First-principles data

r2SCAN meta-GGA run on Ni2Cu13 (P-1), (100) surface, 8.1 Å film finished: mean nearest-neighbour distance = 2.439 Å, vertical distance between the film's topmost and bottommost nuclei = 7.154 Å, minimum atomic pair distance r_min = 2.369 Å
rVV10+SOC run on NpOI (P4/nmm), sheet, thickness 1 layer (remark: doubtful) finished: workfunction = 3.81 eV
r2SCAN meta-GGA run on wolframite-type GaTaO4 (P2/c) finished: conduction-band effective mass = 0.92 m_e
HSE06 hybrid DFT run on IrCo4Ni3 (P3m1), (11-20) surface, 6.3 Å film (remark: doubtful: the cells may be in different spin or electronic states, so their differences needn't come from the stated change) finished: net magnetization = 1.39 μB per atom